{"compound": "double perovskite Sr2AlSbO6", "system": "+2.25% strain along the [110] axis, no transverse cell relaxation", "method": "PBE", "lowest ω_opt(Γ) (< 0 if imaginary) [cm⁻¹]": -100.5, "direction-averaged optical dielectric constant": 4.058, "polarization-averaged long-wavelength refractive index": 2.014}
{"compound": "trigonal Ga2NP", "space_group": "P3m1", "method": "PET-OMAD-S (machine-learned potential)", "lowest ω_opt(Γ) (< 0 if imaginary) [cm⁻¹]": 90.24}
{"compound": "orthorhombic intermetallic MoW", "space_group": "Cmmm", "method": "PET-MAD-S 1.6 (machine-learned potential)", "lowest ω_opt(Γ) (< 0 if imaginary) [cm⁻¹]": 128.1}
{"compound": "CdGeSi2O7", "space_group": "C2", "method": "MACE-MPA-0 (machine-learned potential)", "lowest ω_opt(Γ) (< 0 if imaginary) [cm⁻¹]": 34.56}
{"compound": "2H-Ag", "system": "under biaxial strain of -3% in the (0001) plane, other dimensions fixed", "method": "LDA", "lowest ω_opt(Γ) (< 0 if imaginary) [cm⁻¹]": 76.66}
{"compound": "hexagonal calcium gallium phosphide (CaGa2P2)", "space_group": "P63/mmc", "method": "revPBE", "lowest ω_opt(Γ) (< 0 if imaginary) [cm⁻¹]": 55.89}
{"compound": "wurtzite BeS", "space_group": "P63mc", "method": "PBEsol", "lowest ω_opt(Γ) (< 0 if imaginary) [cm⁻¹]": 156.4, "direction-averaged optical dielectric constant": 5.401, "polarization-averaged long-wavelength refractive index": 2.324, "double refraction (n_e − n_o)": 0.027}
{"compound": "bismuth indium bromide (BiInBr6)", "system": "freestanding sheet", "method": "PBEsol", "lowest ω_opt(Γ) (< 0 if imaginary) [cm⁻¹]": 28.58}
{"compound": "tetragonal intermetallic Be2RuPt", "space_group": "P4/mmm", "method": "PW91", "lowest ω_opt(Γ) (< 0 if imaginary) [cm⁻¹]": 106.6}
{"compound": "MoSeTe", "system": "freestanding sheet, isotropic in-plane strain of +2%", "method": "SevenNet-0 (machine-learned potential)", "lowest ω_opt(Γ) (< 0 if imaginary) [cm⁻¹]": 91.44}
{"compound": "monoclinic yttrium indium gallium nitride (YInGa4N6)", "space_group": "Cm", "method": "GFN1-xTB (tight binding)", "lowest ω_opt(Γ) (< 0 if imaginary) [cm⁻¹]": 68.82}
{"compound": "wurtzite GaN", "space_group": "P63mc", "system": "+2.4% (11-20) biaxial strain", "method": "PBEsol", "lowest ω_opt(Γ) (< 0 if imaginary) [cm⁻¹]": 135.5, "direction-averaged optical dielectric constant": 6.154, "polarization-averaged long-wavelength refractive index": 2.481, "experiment": "unstrained GaN (P63mc): refractive index 2.6 (near the band-gap wavelength); unstrained GaN (wurtzite, P63mc): electronic permittivity 5.35 (high-frequency)"}
{"compound": "aurostibite (AuSb2)", "method": "vdW-DF2", "lowest ω_opt(Γ) (< 0 if imaginary) [cm⁻¹]": 40.51}
{"compound": "AlGaF6", "space_group": "R-3", "system": "+2.25% biaxial strain in the (0001) plane", "method": "PBE", "lowest ω_opt(Γ) (< 0 if imaginary) [cm⁻¹]": 76.39, "direction-averaged optical dielectric constant": 2.073, "polarization-averaged long-wavelength refractive index": 1.440, "double refraction (n_e − n_o)": -0.002}
{"compound": "orthorhombic Cd2ZnS2Se", "space_group": "Imm2", "system": "-0.8% (010) biaxial strain", "method": "PBE", "lowest ω_opt(Γ) (< 0 if imaginary) [cm⁻¹]": 47.13}
{"compound": "BaTiO3", "space_group": "Amm2", "system": "+3% biaxial strain in the (001) plane, other dimensions held", "method": "PBEsol", "lowest ω_opt(Γ) (< 0 if imaginary) [cm⁻¹]": -229.7, "direction-averaged optical dielectric constant": 5.845, "polarization-averaged long-wavelength refractive index": 2.418, "experiment": "unstrained BaTiO3 (P4mm): electronic permittivity 5.76 (square of refractive index); unstrained BaTiO3 (orthorhombic, Amm2): refractive index 2.395 (at 589 nm, least principal value)"}